Simulation summary

Q: What does r2SCAN+U+rVV10 give for lithium molybdate(IV) (Li2MoO3) [P-1]?
A: The formation energy is -2.16 eV/atom.

Task: estimate the r2SCAN+rVV10 result for hexagonal SrNiO3 [P63/mmc].
Answer: formation energy -2.00 eV/atom